Relaxed structures from a DFT study of the reaction O-H* + Al(iBu)3 → O-Al(iBu)2* + isobutane (first ligand exchange) on α-cristobalite SiO2(101) with 4.9 single silanols per nm²

They can include metastable forms, forms that only their symmetry keeps from distorting, and reference structures, such as a clean host or a free molecule. Many lattices were held, and may come from another functional. Learned potentials proposed many of the starting structures, and made any amorphous part.

A slab (1 Al, 12 C, 43 H, 64 O and 32 Si atoms), relaxed in r2SCAN+rVV10 with the first 40 atoms held:
152
Lattice="12.8567 0 0 -2.0524 12.6918 0 0 0 27.5" pbc="T T F"
H 7.08 2.814 6
H 3.353 5.987 6
H -0.375 9.16 6
H 8.755 12.333 6
H 1.73 0.184 6.474
H 10.859 3.357 6.474
H 7.132 6.53 6.474
H 3.405 9.703 6.474
O 5.86 1.102 7.332
O 2.133 4.275 7.332
O 11.262 7.448 7.332
O 7.535 10.621 7.332
Si 6.589 2.542 7.355
Si 2.862 5.715 7.355
Si -0.866 8.888 7.355
Si 8.264 12.061 7.355
Si 2.254 0.294 7.843
O 9.266 0.518 7.774
Si 11.383 3.467 7.843
O 5.539 3.691 7.774
Si 7.656 6.64 7.843
O 1.812 6.864 7.774
Si 3.929 9.813 7.843
O 10.942 10.037 7.774
O 0 2.816 7.898
O 9.129 5.989 7.898
O 5.402 9.162 7.898
O 1.675 12.335 7.898
Si 5.232 0.017 8.345
O 2.383 1.84 8.29
Si 1.505 3.19 8.345
O 11.512 5.013 8.29
Si 10.634 6.363 8.345
O 7.785 8.186 8.29
Si 6.907 9.536 8.345
O 4.058 11.358 8.29
O 7.806 2.577 8.414
O 4.078 5.75 8.414
O 0.351 8.923 8.414
O 9.48 12.096 8.414
Si 10.777 11.238 8.848
Si 9.109 1.721 8.853
O 10.41 2.676 8.867
Si 5.377 4.895 8.861
O 6.683 5.846 8.866
Si 1.645 8.065 8.851
O 2.956 9.014 8.869
O -0.772 12.189 8.868
O 1.537 3.837 9.818
O 10.658 7 9.826
O 6.984 10.152 9.831
O 5.242 0.618 9.851
O 1.401 7.498 10.344
O 10.534 10.661 10.333
O 8.932 1.154 10.357
O 5.182 4.364 10.379
O 0.134 2.103 11.207
O 9.233 5.294 11.226
O 5.523 8.443 11.201
Si 4.606 0.348 11.313
Si 0.878 3.542 11.256
Si 10 6.723 11.269
Si 6.326 9.851 11.263
O 1.753 11.633 11.279
O -0.172 4.716 11.607
O 8.967 7.91 11.624
O 5.283 11.052 11.57
O 3.622 1.562 11.709
Si 9.431 1.345 11.888
Si 5.657 4.539 11.922
Si 1.896 7.651 11.875
Si 11.056 10.828 11.854
O 3.379 7.026 12.017
O -0.34 10.155 11.99
O 10.906 0.748 12.124
O 7.136 3.937 12.131
O 9.497 2.898 12.315
Si 4.897 7.467 12.331
O 2.019 9.198 12.335
O -1.638 12.383 12.261
O 5.8 0.31 12.418
Si 12.465 1.085 12.366
O 2.044 3.575 12.37
Si 8.685 4.293 12.386
O 5.739 6.092 12.384
O 11.167 6.731 12.387
O 7.436 9.854 12.431
Si 1.171 10.579 12.368
Si 5.101 12.184 12.7
O 8.393 0.506 12.81
Si 3.351 2.73 12.804
Si -0.392 5.842 12.754
O 0.892 6.827 12.837
Si 8.788 9.022 12.799
O 10.02 10.068 12.826
O 4.633 3.717 12.866
O 5.024 8.352 13.705
O -0.154 1.791 13.815
O 8.881 5.017 13.833
O 1.306 11.33 13.795
H 5.115 10.354 13.969
O 4.973 11.314 14.118
H 0.749 1.737 14.166
O 2.931 2.122 14.246
H 9.781 5.017 14.19
O -0.742 5.124 14.171
O 8.673 8.321 14.246
H -0.408 4.228 14.307
H 8.501 7.372 14.274
H 4.514 8.102 14.487
H 7.017 2.336 14.632
H 1.397 10.825 14.61
H 3.569 1.594 14.753
H 5.144 0.723 14.855
H 2.976 9.498 14.905
H 7.44 12.015 14.884
H 8.834 10.979 15.231
H 0.915 8.259 15.536
H 8.03 1.224 15.573
C 7.337 2.07 15.648
H 4.919 3.344 15.68
C 7.989 11.508 15.683
H 6.74 9.779 15.791
C 5.367 0.529 15.919
C 3.22 9.788 15.941
H 7.894 2.922 16.049
Al 4.297 11.487 15.975
H 3.878 8.983 16.325
H 8.397 12.282 16.343
H 4.396 0.403 16.426
C 6.12 1.735 16.506
H 1.261 10.561 16.466
C 7.102 10.557 16.485
C 1.168 8.427 16.589
C 5.241 2.975 16.661
C 1.931 9.738 16.779
H 1.786 7.582 16.915
H 8.786 9.31 17.084
C 5.906 11.308 17.108
H 4.344 2.76 17.249
H 5.783 3.789 17.154
H 0.238 8.406 17.166
H 6.482 1.458 17.508
C 7.943 9.84 17.539
H 6.269 12.26 17.523
H 5.554 10.737 17.983
H 7.343 9.113 18.094
C 2.236 9.977 18.255
H 8.339 10.563 18.262
H 2.72 10.946 18.417
H 2.915 9.203 18.63
H 1.327 9.951 18.862

A slab (1 Al, 12 C, 43 H, 64 O and 32 Si atoms), relaxed in r2SCAN+rVV10 with the first 40 atoms held:
152
Lattice="12.8567 0 0 -2.0524 12.6918 0 0 0 27.5" pbc="T T F"
H 7.08 2.814 6
H 3.353 5.987 6
H -0.375 9.16 6
H 8.755 12.333 6
H 1.73 0.184 6.474
H 10.859 3.357 6.474
H 7.132 6.53 6.474
H 3.405 9.703 6.474
O 5.86 1.102 7.332
O 2.133 4.275 7.332
O 11.262 7.448 7.332
O 7.535 10.621 7.332
Si 6.589 2.542 7.355
Si 2.862 5.715 7.355
Si -0.866 8.888 7.355
Si 8.264 12.061 7.355
Si 2.254 0.294 7.843
O 9.266 0.518 7.774
Si 11.383 3.467 7.843
O 5.539 3.691 7.774
Si 7.656 6.64 7.843
O 1.812 6.864 7.774
Si 3.929 9.813 7.843
O 10.942 10.037 7.774
O 0 2.816 7.898
O 9.129 5.989 7.898
O 5.402 9.162 7.898
O 1.675 12.335 7.898
Si 5.232 0.017 8.345
O 2.383 1.84 8.29
Si 1.505 3.19 8.345
O 11.512 5.013 8.29
Si 10.634 6.363 8.345
O 7.785 8.186 8.29
Si 6.907 9.536 8.345
O 4.058 11.358 8.29
O 7.806 2.577 8.414
O 4.078 5.75 8.414
O 0.351 8.923 8.414
O 9.48 12.096 8.414
Si 1.65 8.063 8.847
Si 9.106 1.717 8.861
O 10.409 2.674 8.867
Si 5.377 4.893 8.857
O 6.681 5.846 8.868
O 2.95 9.024 8.869
Si 10.784 11.241 8.851
O -0.77 12.197 8.867
O 5.201 0.672 9.824
O 1.518 3.872 9.8
O 10.634 6.996 9.83
O 6.972 10.16 9.823
O 1.438 7.473 10.336
O 8.925 1.142 10.363
O 5.168 4.335 10.361
O 10.635 10.674 10.359
O 0.09 2.194 11.216
Si 0.836 3.632 11.232
Si 4.616 0.486 11.311
O 9.204 5.368 11.32
Si 9.978 6.79 11.291
O 5.43 8.572 11.256
Si 6.272 9.96 11.257
O 1.792 11.743 11.372
O 5.285 11.213 11.491
O -0.202 4.821 11.567
O 8.977 8.018 11.606
O 3.585 1.667 11.699
Si 9.401 1.35 11.904
Si 5.663 4.561 11.891
Si 1.942 7.657 11.861
Si 11.079 10.914 11.896
O 10.892 0.772 12.138
O 7.119 3.912 12.111
O 3.415 7.052 12.076
O 2.067 9.237 12.223
O -0.304 10.295 12.206
O 9.492 2.919 12.271
O 2.011 3.702 12.334
O 5.803 6.128 12.259
O -1.635 12.481 12.261
O 5.828 0.505 12.369
Si 12.433 1.168 12.371
Si 8.656 4.295 12.415
O 11.165 6.832 12.393
Si 4.948 7.491 12.369
O 7.409 9.95 12.406
Si 1.259 10.611 12.371
Si -0.4 5.927 12.741
Si 5.049 12.24 12.728
Si 3.309 2.854 12.779
O 0.894 6.904 12.833
Si 8.761 9.132 12.774
O 10.02 10.152 12.837
O 8.391 0.527 12.864
O 4.607 3.812 12.869
O -0.183 1.874 13.82
O 8.777 4.908 13.909
O 5.208 8.091 13.855
O 1.588 11.187 13.92
H 5.042 9.031 14.014
O 4.682 11.369 14.021
H 0.738 1.902 14.128
O 2.824 2.269 14.216
H 9.661 5.108 14.242
O -0.723 5.192 14.153
O 8.657 8.457 14.237
H -0.445 4.273 14.253
H 7.869 7.936 14.427
H 0.946 10.876 14.578
H 4.919 1.019 14.797
H 3.456 1.811 14.792
Al 3.311 11.357 15.107
H 7.351 12.063 15.136
H 6.884 2.362 15.198
H 2.855 8.888 15.179
H 8.798 11.048 15.224
H 7.657 0.837 15.643
C 4.919 0.471 15.757
C 7.999 11.502 15.817
H 6.72 9.79 15.858
C 7.102 1.691 16.039
C 2.973 9.635 15.981
H 3.88 0.446 16.129
H 1.023 7.656 16.219
H 4.811 3.177 16.428
H 0.879 10.13 16.366
H 8.46 12.218 16.508
H 3.826 9.275 16.572
C 7.219 10.443 16.59
C 5.804 1.272 16.725
H 7.761 2.228 16.727
H 8.914 9.106 16.811
C 1.72 9.611 16.874
H 5.443 11.671 16.861
C 1.242 8.187 17.15
C 5.073 2.505 17.254
C 8.154 9.584 17.434
C 6.146 11.085 17.461
H 6.057 0.639 17.588
H 2.026 7.63 17.674
H 4.148 2.23 17.77
H 0.341 8.174 17.771
H 5.695 3.072 17.954
H 7.606 8.801 17.967
H 5.575 10.337 18.019
H 2.309 11.385 18.005
H 8.666 10.2 18.182
C 1.971 10.359 18.181
H 6.598 11.773 18.185
H 2.753 9.848 18.752
H 1.072 10.397 18.803

A slab (1 Al, 12 C, 43 H, 64 O and 32 Si atoms), relaxed in r2SCAN+rVV10 with the first 40 atoms held:
152
Lattice="12.8567 0 0 -2.0524 12.6918 0 0 0 27.5" pbc="T T F"
H 7.08 2.814 6
H 3.353 5.987 6
H -0.375 9.16 6
H 8.755 12.333 6
H 1.73 0.184 6.474
H 10.859 3.357 6.474
H 7.132 6.53 6.474
H 3.405 9.703 6.474
O 5.86 1.102 7.332
O 2.133 4.275 7.332
O 11.262 7.448 7.332
O 7.535 10.621 7.332
Si 6.589 2.542 7.355
Si 2.862 5.715 7.355
Si -0.866 8.888 7.355
Si 8.264 12.061 7.355
Si 2.254 0.295 7.843
O 9.267 0.518 7.773
Si 11.383 3.467 7.843
O 5.539 3.691 7.773
Si 7.656 6.64 7.843
O 1.812 6.864 7.773
Si 3.929 9.813 7.843
O 10.941 10.037 7.773
O 0 2.816 7.898
O 9.129 5.989 7.898
O 5.402 9.162 7.898
O 1.675 12.335 7.898
Si 5.232 0.017 8.345
O 2.383 1.84 8.29
Si 1.505 3.19 8.345
O 11.512 5.013 8.29
Si 10.634 6.363 8.345
O 7.785 8.186 8.29
Si 6.907 9.536 8.345
O 4.058 11.358 8.29
O 7.806 2.577 8.414
O 4.078 5.75 8.414
O 0.351 8.923 8.414
O 9.481 12.096 8.414
Si 9.109 1.72 8.852
O 10.408 2.678 8.865
Si 5.38 4.895 8.856
O 6.682 5.849 8.864
Si 1.649 8.066 8.854
O 2.954 9.02 8.866
Si 10.775 11.236 8.853
O -0.774 12.188 8.866
O 5.22 0.618 9.848
O 1.523 3.826 9.825
O 10.653 7.007 9.823
O 6.972 10.189 9.811
O 10.532 10.655 10.339
O 8.936 1.147 10.353
O 5.199 4.353 10.369
O 1.449 7.501 10.355
O 9.221 5.327 11.241
O 5.477 8.498 11.155
Si 6.27 9.91 11.223
Si 4.559 0.4 11.308
O 0.095 2.139 11.25
Si 0.86 3.569 11.27
Si 9.992 6.752 11.268
O 1.67 11.706 11.318
O 5.23 11.113 11.517
O -0.173 4.768 11.602
O 8.958 7.945 11.614
O 3.61 1.653 11.663
Si 9.415 1.355 11.889
Si 5.675 4.568 11.905
Si 1.921 7.698 11.893
Si 11.033 10.831 11.868
O -0.366 10.165 12.033
O 3.409 7.108 12.109
O 10.881 0.744 12.154
O 7.143 3.95 12.152
O 9.506 2.914 12.285
O 5.792 6.135 12.302
Si 4.948 7.508 12.334
O 2.025 9.258 12.307
O -1.665 12.392 12.255
O 5.751 0.36 12.412
Si 12.44 1.093 12.39
O 2.021 3.613 12.392
Si 8.695 4.305 12.393
O 11.158 6.778 12.389
O 7.394 9.931 12.382
Si 1.144 10.614 12.4
Si -0.391 5.895 12.748
Si 5.05 12.227 12.668
O 8.342 0.547 12.799
Si 3.356 2.793 12.795
O 0.894 6.877 12.836
Si 8.716 9.07 12.757
O 9.982 10.071 12.839
O 4.623 3.797 12.857
O 5.153 8.318 13.746
O 8.929 4.999 13.849
O -0.172 1.764 13.852
H 4.924 10.37 13.94
O 1.275 11.301 13.858
O 4.907 11.342 14.067
H 0.723 1.686 14.216
O 3 2.154 14.237
H 9.828 4.935 14.204
O -0.758 5.187 14.168
H 6.024 8.225 14.164
O 8.341 8.361 14.173
H -0.326 4.353 14.383
H 8.715 7.49 14.354
H 1.585 10.783 14.611
H 3.7 1.713 14.746
H 7.405 11.918 14.823
H 5.894 1.344 14.959
H 10.2 1.558 15.221
H 3.057 9.756 15.228
H 8.446 1.43 15.454
H 4.54 0.47 15.701
H 9.669 12.325 15.739
C 5.599 0.761 15.846
C 9.418 1.104 15.84
H 2.908 7.402 15.799
C 7.49 12.274 15.861
Al 4.524 11.716 15.974
H 5.277 3.514 16.076
C 3.346 10.119 16.233
H 9.008 10.784 16.319
C 8.881 11.871 16.351
H 4.9 8.666 16.57
H 2.401 10.413 16.723
C 6.37 11.63 16.699
H 6.606 10.56 16.831
H 9.521 1.505 16.855
H 3.877 2.784 16.874
C 3.032 7.675 16.853
C 4.955 2.963 16.966
C 3.915 8.913 16.996
C 5.709 1.641 17.1
H 6.772 1.879 17.249
H 2.036 7.869 17.267
H 3.451 6.811 17.38
H 9.03 12.193 17.388
H 6.421 12.046 17.718
H 5.108 3.607 17.838
H 4.179 0.578 18.213
C 5.226 0.881 18.334
C 4.122 9.26 18.467
H 3.761 12.663 18.51
H 4.802 10.11 18.586
H 3.166 9.528 18.931
H 4.54 8.417 19.024
H 5.295 1.494 19.237

A slab (1 Al, 12 C, 43 H, 64 O and 32 Si atoms), relaxed in r2SCAN+rVV10 with the first 40 atoms held:
152
Lattice="12.8567 0 0 -2.0524 12.6918 0 0 0 27.5" pbc="T T F"
H 7.08 2.814 6
H 3.353 5.987 6
H -0.375 9.16 6
H 8.755 12.333 6
H 1.73 0.184 6.474
H 10.859 3.357 6.474
H 7.132 6.53 6.474
H 3.405 9.703 6.474
O 5.86 1.102 7.332
O 2.133 4.275 7.332
O 11.262 7.448 7.332
O 7.535 10.621 7.332
Si 6.589 2.542 7.355
Si 2.862 5.715 7.355
Si -0.866 8.888 7.355
Si 8.264 12.061 7.355
Si 2.254 0.295 7.843
O 9.267 0.518 7.773
Si 11.383 3.467 7.843
O 5.539 3.691 7.773
Si 7.656 6.64 7.843
O 1.812 6.864 7.773
Si 3.929 9.813 7.843
O 10.941 10.037 7.773
O 0 2.816 7.898
O 9.129 5.989 7.898
O 5.402 9.162 7.898
O 1.675 12.335 7.898
Si 5.232 0.017 8.345
O 2.383 1.84 8.29
Si 1.505 3.19 8.345
O 11.512 5.013 8.29
Si 10.634 6.363 8.345
O 7.785 8.186 8.29
Si 6.907 9.536 8.345
O 4.058 11.358 8.29
O 7.806 2.577 8.414
O 4.078 5.75 8.414
O 0.351 8.923 8.414
O 9.481 12.096 8.414
Si 1.652 8.064 8.849
Si 9.101 1.718 8.855
O 10.409 2.669 8.865
Si 5.38 4.894 8.852
O 6.681 5.851 8.862
O 2.95 9.025 8.864
Si 10.784 11.237 8.851
O -0.776 12.199 8.865
O 5.206 0.659 9.826
O 1.511 3.821 9.83
O 10.65 7.015 9.82
O 6.941 10.193 9.814
O 1.471 7.469 10.34
O 10.64 10.625 10.341
O 8.868 1.149 10.35
O 5.204 4.328 10.353
O 9.219 5.34 11.24
O 5.414 8.571 11.198
Si 6.232 9.968 11.24
Si 4.552 0.509 11.289
O 0.005 2.257 11.315
Si 0.842 3.645 11.285
Si 9.969 6.776 11.258
O 1.67 11.803 11.352
O 5.229 11.197 11.537
O 3.574 1.746 11.612
O -0.146 4.889 11.579
O 8.928 7.972 11.579
Si 9.357 1.347 11.883
Si 5.678 4.59 11.883
Si 1.937 7.73 11.869
Si 11.046 10.882 11.888
O 10.825 0.711 12.071
O 2.052 9.32 12.149
O 7.14 3.967 12.152
O 5.809 6.168 12.207
O 3.402 7.127 12.157
O -1.712 12.464 12.186
O 9.492 2.91 12.266
O -0.344 10.305 12.265
O 5.747 0.5 12.376
Si 12.354 1.138 12.365
O 1.997 3.669 12.413
Si 8.694 4.31 12.387
O 11.123 6.836 12.392
Si 4.951 7.525 12.355
O 7.376 9.963 12.384
Si 1.213 10.665 12.399
Si -0.398 5.993 12.74
Si 8.7 9.096 12.727
Si 4.984 12.282 12.716
Si 3.351 2.856 12.789
O 4.607 3.868 12.844
O 0.861 7.005 12.831
O 9.969 10.097 12.799
O 8.325 0.558 12.854
O -0.251 1.778 13.842
O 8.944 4.999 13.842
O 5.201 8.227 13.804
O 1.571 11.217 13.93
H 2.525 11.416 14.068
O 4.552 11.497 14.08
O 3.222 2.18 14.248
H 9.848 4.948 14.185
O -0.752 5.275 14.157
H 6.102 8.172 14.155
O 8.359 8.382 14.15
H 8.756 7.521 14.333
H 4.91 10.616 14.253
H 2.394 1.749 14.482
H -0.191 4.554 14.461
H 9.224 11.952 14.537
H -1.086 12.191 14.531
H 12.565 1.157 14.585
H 2.532 8.653 14.765
H 1.354 6.541 15.428
H 10.665 10.097 15.369
H 0.147 8.674 15.597
C 9.295 11.719 15.605
C -1.016 11.885 15.587
H 3.108 6.443 15.691
C 2.286 8.465 15.822
Al 0.823 11.127 15.828
C 10.617 11.029 15.95
H 8.43 11.095 15.855
C 2.188 6.95 16.004
H 0.999 0.129 16.177
C 0.96 9.172 16.154
H 3.145 12.222 16.156
H 9.194 12.655 16.172
H 3.942 0.72 16.308
H 4.371 8.467 16.44
H 3.609 10.07 16.499
C 2.151 12.381 16.601
C 3.443 9.002 16.662
H 2.013 6.711 17.06
H 0.726 8.964 17.212
C 10.623 10.655 17.429
H 3.228 8.867 17.728
H 9.76 10.034 17.687
H -1.33 10.101 17.699
H 10.583 11.556 18.053
C 2.296 12.351 18.131
H 6.43 0.284 18.154
H 5.272 1.608 18.319
H 2.543 11.325 18.442
H 2.731 1.051 18.497
H 0.171 12.051 18.539
C 5.477 0.571 18.608
C 3.035 0.044 18.806
H 5.595 0.54 19.697
H 3.125 0.042 19.897

A slab (1 Al, 12 C, 43 H, 64 O and 32 Si atoms), relaxed in r2SCAN+rVV10 with the first 40 atoms held:
152
Lattice="12.8567 0 0 -2.0524 12.6918 0 0 0 27.5" pbc="T T F"
H 7.08 2.814 6
H 3.353 5.987 6
H -0.375 9.16 6
H 8.755 12.333 6
H 1.73 0.184 6.474
H 10.859 3.357 6.474
H 7.132 6.53 6.474
H 3.405 9.703 6.474
O 5.86 1.102 7.332
O 2.133 4.275 7.332
O 11.262 7.448 7.332
O 7.535 10.621 7.332
Si 6.589 2.542 7.355
Si 2.862 5.715 7.355
Si -0.866 8.888 7.355
Si 8.264 12.061 7.355
Si 2.254 0.295 7.843
O 9.267 0.518 7.773
Si 11.383 3.467 7.843
O 5.539 3.691 7.773
Si 7.656 6.64 7.843
O 1.812 6.864 7.773
Si 3.929 9.813 7.843
O 10.941 10.037 7.773
O 0 2.816 7.898
O 9.129 5.989 7.898
O 5.402 9.162 7.898
O 1.675 12.335 7.898
Si 5.232 0.017 8.345
O 2.383 1.84 8.29
Si 1.505 3.19 8.345
O 11.512 5.013 8.29
Si 10.634 6.363 8.345
O 7.785 8.186 8.29
Si 6.907 9.536 8.345
O 4.058 11.358 8.29
O 7.806 2.577 8.414
O 4.078 5.75 8.414
O 0.351 8.923 8.414
O 9.481 12.096 8.414
Si 5.379 4.893 8.849
Si 9.108 1.722 8.85
O 10.41 2.676 8.865
O 6.68 5.849 8.864
Si 1.649 8.064 8.853
O 2.952 9.021 8.867
Si 10.779 11.236 8.854
O -0.773 12.19 8.866
O 5.23 0.637 9.838
O 1.534 3.829 9.825
O 10.681 7.012 9.817
O 6.911 10.174 9.83
O 5.194 4.305 10.341
O 1.441 7.48 10.345
O 10.564 10.659 10.346
O 8.931 1.159 10.356
O 0.14 2.108 11.229
O 9.227 5.324 11.198
O 5.463 8.507 11.249
Si 4.584 0.393 11.296
Si 0.878 3.551 11.268
Si 10.006 6.745 11.251
Si 6.273 9.906 11.286
O 1.751 11.666 11.297
O -0.172 4.729 11.612
O 8.974 7.937 11.579
O 3.586 1.604 11.667
O 5.264 11.12 11.665
Si 9.447 1.381 11.877
Si 5.695 4.524 11.865
Si 1.934 7.647 11.878
Si 11.061 10.818 11.88
O 10.906 0.745 12.11
O 7.168 3.904 12.091
O 3.41 7.029 12.071
O -0.325 10.174 12.059
O 5.82 6.09 12.235
O 9.564 2.94 12.271
O 2.047 9.208 12.291
O -1.649 12.377 12.287
O 5.776 0.404 12.395
Si 12.46 1.084 12.375
O 2.037 3.594 12.395
Si 8.706 4.306 12.351
O 11.162 6.75 12.382
Si 4.942 7.441 12.363
O 7.439 9.904 12.4
Si 1.204 10.584 12.373
Si -0.39 5.866 12.749
Si 5.084 12.308 12.738
O 8.386 0.613 12.831
Si 3.371 2.768 12.781
O 4.65 3.754 12.825
O 0.897 6.845 12.828
Si 8.754 9.031 12.76
O 10.027 10.027 12.834
O -0.178 1.787 13.828
O 8.9 5.027 13.803
O 5.066 8.091 13.843
O 1.445 11.303 13.812
H 0.694 1.679 14.234
O 3.037 2.144 14.243
H 9.782 4.946 14.196
O -0.755 5.166 14.172
H 8.681 7.323 14.205
H 5.947 8.203 14.224
O 8.443 8.258 14.155
O 4.919 11.67 14.261
H -0.358 4.309 14.367
H 4.197 11.023 14.366
H 6.186 1.668 14.631
H 1.269 10.833 14.633
H 7.97 12.132 14.64
H 3.739 1.684 14.713
H 6.619 3.374 14.799
H 3.412 9.715 15.197
H 7.81 10.477 15.181
H 10.501 11.702 15.211
C 6.429 2.453 15.357
C 7.729 11.52 15.525
H 8.496 1.97 15.581
H 10.103 10.127 15.908
H 11.302 1.105 15.987
H 5.543 2.626 15.984
C 10.174 11.196 16.129
Al 5.828 11.731 16.058
C 7.615 2.069 16.237
H 3.705 7.59 16.35
C 3.488 9.748 16.304
H 5.568 9.209 16.42
H 2.705 11.795 16.376
H 2.02 8.129 16.451
H 1.47 10.535 16.638
C 8.825 11.762 16.579
H 8.067 4.158 16.696
C 4.938 10.064 16.712
C 3.046 8.358 16.762
C 2.518 10.812 16.82
C 11.024 0.557 16.895
C 7.353 0.73 16.948
H 10.948 11.342 16.892
C 7.903 3.207 17.217
H 6.314 0.72 17.31
H 10.092 0.986 17.268
H 8.548 11.242 17.51
H 11.802 0.732 17.645
H 8.789 2.992 17.821
H 4.97 10.061 17.814
H 7.951 0.696 17.876
H 7.058 3.339 17.902
H 3.09 8.293 17.855
H 2.625 10.924 17.904

A slab (1 Al, 12 C, 43 H, 64 O and 32 Si atoms), relaxed in r2SCAN+rVV10 with the first 40 atoms held:
152
Lattice="12.8567 0 0 -2.0524 12.6918 0 0 0 27.5" pbc="T T F"
H 7.08 2.814 6
H 3.353 5.987 6
H -0.375 9.16 6
H 8.755 12.333 6
H 1.73 0.184 6.474
H 10.859 3.357 6.474
H 7.132 6.53 6.474
H 3.405 9.703 6.474
O 5.86 1.102 7.332
O 2.133 4.275 7.332
O 11.262 7.448 7.332
O 7.535 10.621 7.332
Si 6.589 2.542 7.355
Si 2.862 5.715 7.355
Si -0.866 8.888 7.355
Si 8.264 12.061 7.355
Si 2.254 0.294 7.843
O 9.266 0.518 7.774
Si 11.383 3.467 7.843
O 5.539 3.691 7.774
Si 7.656 6.64 7.843
O 1.812 6.864 7.774
Si 3.929 9.813 7.843
O 10.942 10.037 7.774
O 0 2.816 7.898
O 9.129 5.989 7.898
O 5.402 9.162 7.898
O 1.675 12.335 7.898
Si 5.232 0.017 8.345
O 2.383 1.84 8.29
Si 1.505 3.19 8.345
O 11.512 5.013 8.29
Si 10.634 6.363 8.345
O 7.785 8.186 8.29
Si 6.907 9.536 8.345
O 4.058 11.358 8.29
O 7.806 2.577 8.414
O 4.078 5.75 8.414
O 0.351 8.923 8.414
O 9.48 12.096 8.414
Si 9.109 1.72 8.852
O 10.409 2.678 8.866
Si 5.379 4.895 8.857
O 6.683 5.849 8.865
Si 1.65 8.066 8.854
O 2.955 9.02 8.867
Si 10.775 11.236 8.852
O -0.774 12.189 8.867
O 5.22 0.619 9.848
O 1.522 3.825 9.826
O 10.65 7.005 9.825
O 6.975 10.188 9.811
O 10.534 10.652 10.337
O 8.935 1.144 10.352
O 5.197 4.357 10.371
O 1.45 7.502 10.356
O 9.223 5.323 11.246
O 5.483 8.492 11.156
Si 6.271 9.906 11.221
Si 4.559 0.4 11.308
O 0.092 2.142 11.254
Si 0.86 3.57 11.272
Si 9.991 6.75 11.271
O 1.667 11.708 11.318
O 5.226 11.105 11.512
O -0.17 4.772 11.605
O 8.957 7.943 11.617
O 3.612 1.654 11.665
Si 9.414 1.346 11.889
Si 5.675 4.567 11.908
Si 1.923 7.701 11.893
Si 11.036 10.831 11.867
O -0.364 10.163 12.038
O 3.41 7.109 12.11
O 10.882 0.739 12.153
O 7.142 3.948 12.152
O -1.661 12.392 12.249
O 9.502 2.905 12.287
O 5.792 6.133 12.311
Si 4.95 7.507 12.337
O 2.03 9.261 12.306
O 5.753 0.358 12.409
Si 12.44 1.091 12.39
O 2.021 3.612 12.394
Si 8.695 4.299 12.396
O 11.158 6.779 12.391
O 7.393 9.932 12.382
Si 1.146 10.615 12.402
Si 5.048 12.218 12.665
O 8.345 0.531 12.797
Si 3.356 2.792 12.797
Si -0.389 5.901 12.751
O 0.895 6.884 12.837
Si 8.716 9.073 12.758
O 9.983 10.072 12.837
O 4.623 3.797 12.86
O 5.152 8.322 13.748
O -0.173 1.751 13.856
O 8.928 4.987 13.853
H 4.921 10.357 13.933
O 1.283 11.302 13.859
O 4.895 11.329 14.061
H 0.725 1.679 14.214
O 3 2.152 14.239
H 9.828 4.922 14.208
O -0.755 5.198 14.173
H 6.023 8.23 14.166
O 8.339 8.37 14.177
H -0.298 4.383 14.409
H 8.732 7.512 14.375
H 1.587 10.781 14.613
H 3.699 1.704 14.743
H 7.41 11.818 14.849
H 5.871 1.321 14.926
H 10.213 1.465 15.198
H 3.059 9.708 15.216
H 8.453 1.358 15.392
H 4.534 0.491 15.744
C 5.603 0.763 15.838
C 9.412 1.035 15.809
H 9.655 12.234 15.804
C 7.473 12.205 15.879
H 5.337 3.525 16.014
H 2.76 7.402 15.952
Al 4.495 11.7 15.961
C 3.283 10.126 16.217
H 8.969 10.725 16.433
C 8.849 11.813 16.416
H 2.311 10.464 16.623
H 4.763 8.65 16.726
C 6.331 11.592 16.71
H 9.496 1.463 16.815
H 3.955 2.831 16.875
C 5.038 2.998 16.926
H 6.551 10.523 16.87
C 2.849 7.744 16.988
C 5.779 1.669 17.065
C 3.77 8.958 17.088
H 6.85 1.894 17.164
H 1.843 8.001 17.341
H 8.977 12.179 17.441
H 3.212 6.906 17.592
H 6.37 12.03 17.72
H 5.229 3.659 17.778
H 4.279 0.662 18.265
C 5.336 0.944 18.334
H 5.912 0.026 18.501
C 3.924 9.401 18.54
H 4.636 10.228 18.632
H 2.961 9.743 18.937
H 5.457 1.572 19.221
H 4.276 8.584 19.177
